Q: What does r2SCAN+rVV10 give for CsGaHfCl6 [P-31c, #163]?
A: The average Bader volume per Cs atom is 39.5 Å3, the average Bader volume per Ga atom is 23.7 Å3, the average Bader volume per Hf atom is 11.5 Å3 and the average Bader volume per Cl atom is 34.3 Å3.